Within rev-vdW-DF2, MoO(C₆H₆) on the (111) surface of molybdenum is found to have a minimum Mo(ads)-Mo(surf) bond distance of 2.60 Å, a d_min(C–Mo), adsorbate C to surface Mo of 2.22 Å, a d_min(H–Mo), adsorbate H to surface Mo of 2.08 Å, a d_min(O–Mo), adsorbate O to surface Mo of 1.89 Å, a largest Mo-C bond length inside the adsorbate of 2.48 Å and a maximum C-C bond length within the adsorbate of 1.46 Å.
Within rev-vdW-DF2, Mo(N(CH3)2)3(NH3) adsorbed on Mo/N-terminated β-Mo2N(001) is found to have a minimum Mo(ads)-Mo(surf) bond distance of 2.46 Å, a d_min(N–Mo), adsorbate N to surface Mo of 2.18 Å, a largest Mo-N bond length inside the adsorbate of 2.32 Å and a largest C-N bond length inside the adsorbate of 1.47 Å.